Simulation summary

Pt4Pd5Ge4 (#87) by HSE06 => DOS near EF (about ±0.4 eV) 0.240 states/eV per atom
Ag2Cu (P4/nmm), Pd substituting for Ag (13-fold site), 1 in 16 by HSE06 => substitutional energy -0.60 eV
W9NiSi6 (#5), point defect Vac_Si^{×} (next to 2 Si and 8 W), 32 atoms/cell by r2SCAN+rVV10 => DOS near EF (about ±0.4 eV) 0.456 states/eV per atom
Au2Cu13 (#2), (001)-oriented surface, 11.0 Å thick layer by PBEsol => specific surface energy 1.72 J/m²